| Crystal | Symmetry | Method | Modulus of rigidity [GPa] | Tensile modulus [GPa] |
|---|---|---|---|---|
| Ru16AgSi15 | Fm-3m | r²SCAN | 102 | 273 |
| Zr₃SnN | Cmcm | r²SCAN | 70 | 181 |
| CuZn3AlS5 | P1 | r2SCAN+rVV10 | 35 | 93 |
| ScPdIn₂ | I4/mmm | r²SCAN | 28 | 75 |